Computed values

BaMg2Sn2 (space group I4/mmm, tetragonal); r²SCAN; atomic volume 30 Å3/atom
Zr3Rh2AuZn3 (space group P-62m); r²SCAN; atomic volume 17 Å3/atom
SrPbSiS4 (space group P21/m, monoclinic); r2SCAN+rVV10; atomic volume 24 Å3/atom
Sc4CoTe (space group P21/m, monoclinic); r²SCAN; atomic volume 21 Å3/atom
V12WSi3 (space group Pmmm, orthorhombic); r²SCAN; atomic volume 13 Å3/atom
RhPt2Sn4 (space group C2/m); r²SCAN; atomic volume 21 Å3/atom
Ca3NiZn2 (space group Pnma, orthorhombic); r²SCAN; atomic volume 25 Å3/atom
Ca2PdAuAl4 (space group Amm2, orthorhombic); r²SCAN; atomic volume 20 Å3/atom